Calculated properties

When Sc2Y (R-3m) is calculated with DFT-PBE, the density of states within about 0.2 eV of the Fermi energy is 1.650 states/eV per atom and the average Fermi velocity is 2.180 10⁵ m/s. We ran DFT-PBE on ScMn2Sb2 (P-3m1) (ε_biax = +2.4% in the (0001) plane) and found that its density of states within about 0.2 eV of the Fermi energy is 0.773 states/eV per atom and its largest on-site spin moment is 3.437 μB. When Zr2Al (I4/mcm) ((001) biaxial strain, ε∥ = +1%, ε⊥ = 0) is calculated with DFT-PBEsol, the density of states within about 0.2 eV of the Fermi energy is 1.124 states/eV per atom, the elastic strain energy is 2.551 meV per atom and the average in-plane stress (σxx + σyy)/2 (tensile > 0) is 2.179 GPa. We ran DFT-PBE on AuSn2Sb2 (Aea2) (ε_biax = +2% in the (001) plane) (remark: doubtful) and found that its density of states within about 0.2 eV of the Fermi energy is 0.464 states/eV per atom. We ran AM05 on a 2D sheet of tin ditelluride and found that its density of states within about 0.2 eV of the Fermi energy is 0.481 states/eV per atom. We ran DFT-PBE on PdRuSi (P-62m) ((0001) biaxial strain, ε∥ = +2%, ε⊥ = 0) and found that its density of states within about 0.2 eV of the Fermi energy is 0.999 states/eV per atom, its spin polarization P close to the Fermi level is -2.70 % and its largest on-site spin moment is 0.073 μB. When WPF (P-6m2) is calculated with r2SCAN+rVV10, the density of states within about 0.2 eV of the Fermi energy is 0.854 states/eV per atom. We ran DFT (LDA) on ZrN (P63/mmc) and found that its density of states within about 0.2 eV of the Fermi energy is 0.339 states/eV per atom and its average Fermi velocity is 5.739 10⁵ m/s. We ran DFT-PBEsol on ordered NiGe0.5Si0.5 (P2_1/m) (at 7.5 GPa) and found that its density of states within about 0.2 eV of the Fermi energy is 0.268 states/eV per atom. When WRuP2Br2 (P-6m2) is calculated with DFT-PBEsol, the density of states within about 0.2 eV of the Fermi energy is 1.199 states/eV per atom. We ran DFT-PBEsol on ordered Ta0.25Nb0.75N (R-3m) (at 1.5 GPa) and found that its density of states within about 0.2 eV of the Fermi energy is 0.438 states/eV per atom. When rock-salt TiN (Fm-3m) is calculated with revTPSS, the density of states within about 0.2 eV of the Fermi energy is 0.413 states/eV per atom and the average Fermi velocity is 7.208 10⁵ m/s. When Ta2InC (P6_3/mmc) is calculated with PW91, the density of states within about 0.2 eV of the Fermi energy is 0.427 states/eV per atom. We ran DFT-PBEsol on TiWN2 (R-3m) (at 4.5 GPa) and found that its density of states within about 0.2 eV of the Fermi energy is 0.529 states/eV per atom. When ordered FeSe0.25Te0.75 (P-6m2) is calculated with DFT-PBEsol (remark: doubtful), the density of states within about 0.2 eV of the Fermi energy is 0.952 states/eV per atom. When Pd2SeTe (P-6m2) (+2% biaxial strain in the (11-20) plane, other dimensions held) is calculated with DFT-PBE, the density of states within about 0.2 eV of the Fermi energy is 0.570 states/eV per atom, the elastic strain energy is 10.32 meV per atom and the average in-plane stress (σxx + σyy)/2 (tensile > 0) is 3.850 GPa.